{"compound": "monoclinic YAl3N4", "space_group": "No. 8", "system": "erbium substituting for aluminum (Er_Al), ordered-alloy cell, site 2a, N coordination number 4, mean interatomic distance to these N atoms 1.96 Å", "method": "DFT (r2SCAN)", "remark": "this charge state isn't settled", "distance from the Er atom to its nearest neighbour, N (charge +1) [Å]": 2.17, "displacement of the Er atom from the lattice site (charge +1) [Å]": 0.05}